Calculated properties

DFT-r2SCAN gives the neutral Ti vacancy (next to 8 Ti) in Ti₄Rh₃ in R3̄, No. 148 (28-atom supercell) a DOS within ~0.4 eV of EF of 1.110 states/eV per atom.